First-principles data

Crystal  System  Method  Remark  Lowest harmonic normal-mode frequency within the band [1/cm]  Harmonic frequency ω of the band's highest-frequency mode [1/cm]  Vibrational wavenumber (harmonic, probing field normal to the surface) [1/cm]  ω_harm (E ∥ surface) [1/cm]
α-cristobalite SiO2(101) with 4.9 NH2 per nm²  band of the symmetric N-H stretch of NH2 bonded to Si (4 modes per cell) at the reacting site after the step N-H* + HfCl4 → N-HfCl3* + HCl, 1.6 nm² cell  r2SCAN+rVV10  such values missed their lab check in r2SCAN+rVV10; one of several forms of this termination; the product may have lower forms  3466  3488  3474  3468